Crystal & Case & Theory & Remark & Result \\
\hline
non-crystalline In–Ga–Zn oxide with [In]:[Ga]:[Zn] = 4:1:1 & H on metal at interstitial H (charge -1) & r2SCAN meta-GGA & such values missed their lab check, which had only other elements; a learned potential made the glass; some sites aren't minima in HSE06; some sites include a lasting rearrangement of the glass; most sites probably have a lower form & ²H quadrupole coupling e²qQ/h (C_Q), average magnitude over 28 sites 0.056 MHz; lower end of the range of ²H C_Q magnitudes at 28 sites 0.028 MHz; unsigned quadrupolar coupling C_Q of the ²H nucleus, greatest value among 28 sites 0.079 MHz; ²H C_Q magnitude std. dev. (1σ, 28 sites) 0.015 MHz; mean abs(C_Q) of ²H over 7 sites coordinated by 2 In 0.052 MHz \\
non-crystalline In–Ga–Zn oxide with [In]:[Ga]:[Zn] = 1:1:2 & H on metal at an O vacancy holding one H (charge +1) & LAK on r²SCAN geometries & such values missed their lab check, which had only other elements; a learned potential made the glass; some sites include a lasting rearrangement of the glass & mean abs(C_Q) of ²H over 4 sites coordinated by 2 Zn 0.050 MHz \\
non-crystalline In–Ga–Zn oxide with [In]:[Ga]:[Zn] = 3:1:2 & hydroxyl's H at interstitial H (charge -1; with two electrons trapped on metals) & HSE06 on r²SCAN geometries & such values missed their lab check, which had only other elements; a learned potential made the glass; most sites may ionize in a larger cell; some sites aren't minima in HSE06; some sites include a lasting rearrangement of the glass; most sites are probably less stable than at charge +1 & ²H quadrupole coupling e²qQ/h (C_Q), average magnitude over 28 sites 0.251 MHz; lower end of the range of ²H C_Q magnitudes at 28 sites 0.116 MHz; unsigned quadrupolar coupling C_Q of the ²H nucleus, greatest value among 28 sites 0.302 MHz; ²H C_Q magnitude std. dev. (1σ, 28 sites) 0.043 MHz; magnitude of the ²H NQCC C_Q, 8-site average for O–H groups bound through O to 2 In and 1 Zn 0.268 MHz; magnitude of the ²H NQCC C_Q, 5-site average for O–H groups bound through O to 1 In and 1 Ga 0.271 MHz \\
a-In-Zn-O (cation ratio In:Zn = 5:1) & H on metal at an O vacancy holding one H (charge +1) & LAK on r²SCAN geometries & such values missed their lab check, which had only other elements; a learned potential made the glass; some sites include a lasting rearrangement of the glass & ²H quadrupole coupling e²qQ/h (C_Q), average magnitude over 21 sites 0.048 MHz; lower end of the range of ²H C_Q magnitudes at 21 sites 0.014 MHz; unsigned quadrupolar coupling C_Q of the ²H nucleus, greatest value among 21 sites 0.081 MHz; ²H C_Q magnitude std. dev. (1σ, 21 sites) 0.014 MHz; mean abs(C_Q) of ²H over 10 sites coordinated by 2 In 0.050 MHz; mean abs(C_Q) of ²H over 4 sites coordinated by 3 In 0.045 MHz \\
a-InGaZnO$_{4}$ (low density, 5.53 g/cc) & hydroxyl's H at interstitial H (charge +1) & r2SCAN meta-GGA & such values missed their lab check, which had only other elements; a learned potential made the glass; some sites aren't minima in HSE06; some sites include a lasting rearrangement of the glass & ²H quadrupole coupling e²qQ/h (C_Q), average magnitude over 37 sites 0.253 MHz; lower end of the range of ²H C_Q magnitudes at 37 sites 0.126 MHz; unsigned quadrupolar coupling C_Q of the ²H nucleus, greatest value among 37 sites 0.309 MHz; ²H C_Q magnitude std. dev. (1σ, 37 sites) 0.046 MHz; magnitude of the ²H NQCC C_Q, 7-site average for O–H groups bound through O to 1 Ga and 2 Zn 0.259 MHz; average absolute quadrupolar coupling constant C_Q of H-2, 6 sites with its O bonded to 2 In 0.270 MHz \\